Fr6NiO8Si2 (P-1); r2SCAN+SOC; valence spin splitting: 0.00 meV; valence spin splitting coefficient α: 0.00 eV Å; conduction spin splitting: 0.00 meV; conduction spin splitting coefficient α: 0.00 eV Å
Ba4HfN4 (P-1); r2SCAN+SOC; valence spin splitting: 0.00 meV; valence spin splitting coefficient α: 0.00 eV Å; conduction spin splitting: 0.00 meV; conduction spin splitting coefficient α: 0.00 eV Å
BaHg2Rb2S4 (C2/m); r2SCAN+SOC; valence spin splitting: 0.00 meV; valence spin splitting coefficient α: 0.00 eV Å; conduction spin splitting: 0.00 meV; conduction spin splitting coefficient α: 0.00 eV Å
C19H17ClO (P21); r2SCAN+SOC; valence spin splitting: 0.00 meV; conduction spin splitting: 0.00 meV
Ba4Sr2Y3Sb3O18 (P1); r2SCAN+SOC; valence spin splitting: 0.00 meV; conduction spin splitting: 0.00 meV
CaPb2TeO6 (P21/c); r2SCAN+SOC; valence spin splitting: 0.00 meV; valence spin splitting coefficient α: 0.00 eV Å; conduction spin splitting: 0.00 meV; conduction spin splitting coefficient α: 0.00 eV Å
C22H14F2 (P-1); r2SCAN+SOC; valence spin splitting: 0.00 meV; valence spin splitting coefficient α: 0.00 eV Å; conduction spin splitting: 0.00 meV; conduction spin splitting coefficient α: 0.00 eV Å
BHNa2O3 (Pnma); r2SCAN+SOC; valence spin splitting: 0.00 meV; valence spin splitting coefficient α: 0.00 eV Å; conduction spin splitting: 0.00 meV; conduction spin splitting coefficient α: 0.00 eV Å
Bi2Te3 (dibismuth tritelluride) (C2/m); r2SCAN+SOC; valence spin splitting: 0.00 meV; valence spin splitting coefficient α: 0.00 eV Å; conduction spin splitting: 0.00 meV; conduction spin splitting coefficient α: 0.00 eV Å
F6MgPd (P-31c); r2SCAN+SOC; valence spin splitting: 0.00 meV; valence spin splitting coefficient α: 0.00 eV Å; conduction spin splitting: 0.00 meV; conduction spin splitting coefficient α: 0.00 eV Å
CaAlSiN3 (P21); r2SCAN+SOC; valence spin splitting: 0.00 meV; conduction spin splitting: 0.00 meV
AgPS5Ti (P-1); r2SCAN+SOC; valence spin splitting: 0.00 meV; valence spin splitting coefficient α: 0.00 eV Å; conduction spin splitting: 0.00 meV; conduction spin splitting coefficient α: 0.00 eV Å
C12H19Ga (P-1); r2SCAN+SOC; valence spin splitting: 0.00 meV; valence spin splitting coefficient α: 0.00 eV Å; conduction spin splitting: 0.00 meV; conduction spin splitting coefficient α: 0.00 eV Å
Ca3Al2Sb4 (C2/c); r2SCAN+SOC; valence spin splitting: 0.00 meV; valence spin splitting coefficient α: 0.00 eV Å; conduction spin splitting: 0.00 meV; conduction spin splitting coefficient α: 0.00 eV Å
Cs2Ni3S4 (Fmmm); r2SCAN+SOC; valence spin splitting: 0.00 meV; valence spin splitting coefficient α: 0.00 eV Å; conduction spin splitting: 0.00 meV; conduction spin splitting coefficient α: 0.00 eV Å
BaO3Sn2 (Pnn2); r2SCAN+SOC; valence spin splitting: 0.00 meV; conduction spin splitting: 0.00 meV
AgBr6SrY (P-31c); r2SCAN+SOC; valence spin splitting: 0.00 meV; valence spin splitting coefficient α: 0.00 eV Å; conduction spin splitting: 0.00 meV; conduction spin splitting coefficient α: 0.00 eV Å
AuBiS2 (Cm); r2SCAN+SOC; valence spin splitting: 40 meV; valence spin splitting coefficient α: 0.36 eV Å; conduction spin splitting: 690 meV
C13H16N2O4 (P-1); r2SCAN+SOC; valence spin splitting: 0.00 meV; valence spin splitting coefficient α: 0.00 eV Å; conduction spin splitting: 0.00 meV; conduction spin splitting coefficient α: 0.00 eV Å
CaPd(PO4)2 (P-3); r2SCAN+SOC; valence spin splitting: 0.00 meV; valence spin splitting coefficient α: 0.00 eV Å; conduction spin splitting: 0.00 meV; conduction spin splitting coefficient α: 0.00 eV Å
Cs2Se3Sn2 (P-1); r2SCAN+SOC; valence spin splitting: 0.00 meV; valence spin splitting coefficient α: 0.00 eV Å; conduction spin splitting: 0.00 meV; conduction spin splitting coefficient α: 0.00 eV Å
Rb2KMg2Cl7 (I4/mmm); r2SCAN+SOC; valence spin splitting: 0.00 meV; valence spin splitting coefficient α: 0.00 eV Å; conduction spin splitting: 0.00 meV; conduction spin splitting coefficient α: 0.00 eV Å
C11H9F2N5OS (P-1); r2SCAN+SOC; valence spin splitting: 0.00 meV; valence spin splitting coefficient α: 0.00 eV Å; conduction spin splitting: 0.00 meV; conduction spin splitting coefficient α: 0.00 eV Å
Br2FLa2N (Ibam); r2SCAN+SOC; valence spin splitting: 0.00 meV; valence spin splitting coefficient α: 0.00 eV Å; conduction spin splitting: 0.00 meV; conduction spin splitting coefficient α: 0.00 eV Å